First-principles data

## melt-quenched amorphous InGaZnO4 (quench rate 3 K/ps), In atom (bonded to 6 O; 3.43 Å from the defect) at an O vacancy holding two H (charge 0; as two H on metals; the missing O was bonded to 3 Ga; nearest metals Ga at 1.6 Å, Ga at 2.1 Å, Ga at 2.8 Å, Ga at 2.9 Å and Zn at 3.3 Å)
DFT (r2SCAN) results
remark: such values missed their lab check, which had only other elements; a learned potential made the glass; includes a lasting rearrangement of the glass
¹¹⁵In C_Q: -157 MHz
EFG tensor asymmetry: 0.67